DFT results

| formula | symmetry | functional | bulk modulus calculated with the HSE06 hybrid functional [GPa] | HSE06 shear modulus G [GPa] | HSE06 Young's modulus [GPa] |
|---|---|---|---|---|---|
| Sc3BiSb2 | Immm | HSE06 hybrid DFT | 69 | 41 | 102 |